1. CrBr2Cl, sheet: PET-OMat-S (machine-learned potential) (remark: doubtful: the cell and its end members may not have kept one structure) energy of mixing from CrBr3 and CrCl3 as such sheets 2.055 meV/atom